RbIO4 (I41/a): theory against experiment

Density
- calculated, DFT (PBE): 3.69 g/cm³
- calculated, r2SCAN+rVV10: 4.17 g/cm³
- calculated, PBE0: 3.86 g/cm³
- calculated, r2SCAN meta-GGA: 4.02 g/cm³
- calculated, HSE06 hybrid DFT: 3.873 g/cm³
- calculated, rev-vdW-DF2: 4.02 g/cm³
- experiment: 3.918 g/cm³ (289 K)
- experiment: 3.92 g/cm³

Lattice constant c
- calculated, HSE06 hybrid DFT: 13.13 Å
- calculated, DFT (PBE): 13.45 Å
- experiment: 12.97 Å (H0_4 type)
- experiment: 12.964 Å (scheelite type)